First-principles data

- amorphous HfO2 with 6.7 OH per nm², reaction O-H* + HfCpCl3 → O-HfCl3* + CpH (HfCpCl3 = trichloro(cyclopentadienyl)hafnium) at a full inhibitor layer of acetylacetone (enol) (bound by Hacac + OH* → C5H7O2* + H2O; 3.3 per nm²), 1.19 nm² cell: HSE06-D3(BJ)//r2SCAN+rVV10 (remark: not checked against measurements; a surface atom is drawn up, over an unknown barrier; an unconfirmed saddle; one patch of a glass that a learned potential made) saddle-point energy relative to the isolated reactants 1.75 eV, change in transition-state energy on inhibition, inhibited minus uninhibited, most favourable site on each surface 3.06 eV
- methylated amorphous SiO2 (a model of SiOCH), with 2.8 Si-CH3 and 1.4 OH per nm², carrying the product of O-H* + Ru(EtCp)(NC4H4) → O-Ru(EtCp)* + pyrrole, reaction Ru(EtCp)* + H2 → RuH* + EtCpH, supercell area 1.45 nm², p_gas = 10 Pa: transition-state theory on r2SCAN+rVV10 (remark: not checked against measurements; from a constrained structure, not a true saddle; one patch of a glass that a learned potential made; the reference surface relaxed to a lower form; the slab may have a lower form; with estimated vibrations) log10 of the reactive sticking probability at 250 °C -27.4
- clean (0001) surface of ruthenium, reaction C6H15O3Si* → C6H14O3Si + H* at a full inhibitor layer of trimethoxy(propyl)silane (bound by Si(nPr)(OMe)3 → SiC6H15O3* + ½ H2; 1.9 per nm²), 1.57 nm² supercell: transition-state theory on rev-vdW-DF2//r2SCAN+rVV10 (remark: r2SCAN+rVV10 missed its lab check on layers' densities and losses) Arrhenius activation energy for the forward reaction (250 °C) 0.56 eV, base-10 logarithm of the forward rate constant in s⁻¹ at 250 °C 7.9, log kb (base 10, backward reaction, s⁻¹) at 250 °C 6.2, Arrhenius activation energy for product desorption into the gas phase at 250 °C 1.71 eV, common logarithm of k_des in s⁻¹ for the volatile product at 250 °C 5.2
- Cu2O(100) with 5.6 bridging OH per nm² (a model of copper's native oxide), carrying the product of O-H* + Ru(dmpd)2 → O-Ru(dmpd)* + Hdmpd, reaction Ru(dmpd)* + H2 → RuH(dmpd)* + H* (with that H on an atom that held the fragment), 1.43 nm² supercell: rev-vdW-DF2//r2SCAN+rVV10 (remark: not checked against measurements; a higher saddle may lie on the way; an unconfirmed saddle; the precursor's own reaction is doubtful; the reference surface relaxed to a lower form) saddle-point energy relative to the isolated reactants 0.76 eV
- clean (110) surface of tungsten, reaction [C5H7O2]* + Hf(MeCp)2Me2 → Me* + [C5H7O2]Hf(MeCp)2Me* (Hf(MeCp)2Me2 = dimethylbis(methylcyclopentadienyl)hafnium) at a full inhibitor layer of acetylacetone (enol) (bound by Hacac → C5H7O2* + ½ H2; 2.7 per nm²), supercell area 1.48 nm², p_gas = 10 Pa: transition-state theory on optB88-vdW//r2SCAN+rVV10 (remark: not checked against measurements; a higher saddle may lie on the way; an unconfirmed saddle; with estimated vibrations) log10(k/s⁻¹) from the adsorbed state at 250 °C -10.4
- bare TiN(100) slab, reaction [C4H9S]* + InMe3 → Me* + [C4H9S]InMe2 (InMe3 = trimethylindium) at a full inhibitor layer of butanethiol (bound by BuSH → C4H9S* + ½ H2; 5.6 per nm²), less one molecule per cell,, 1.78 nm² supercell: rev-vdW-DF2//r2SCAN+rVV10 (remark: not checked against measurements; from a constrained structure, not a true saddle; the products lie above the transition state; the reference layer relaxed to a lower form; the top may be a constrained point on the way into the layer) saddle-point energy relative to the isolated reactants 0.21 eV
- clean (111) surface of copper, reaction Ta(NtBu)(NMe2)3 → C10H26N4Ta* + H* (by C-H scission; Ta(NtBu)(NMe2)3 = (tert-butylimido)tris(dimethylamido)tantalum) at a full inhibitor layer of butanethiol (bound by BuSH → C4H9S* + ½ H2; 6.1 per nm²), supercell area 1.48 nm², p_gas = 10 Pa: transition-state theory on r2SCAN+rVV10 (remark: not checked against measurements; a surface atom is drawn up, over an unknown barrier; from a constrained structure, not a true saddle; the final products' energy is unknown; with estimated vibrations) log10 of the site-normalized net reaction rate in s⁻¹ at 150 °C, with competing channels neglected -45.6, log10 of the site-normalized net reaction rate in s⁻¹ at 250 °C, with competing channels neglected -37.8, log10 of the site-normalized net reaction rate in s⁻¹ at 350 °C, with competing channels neglected -32.5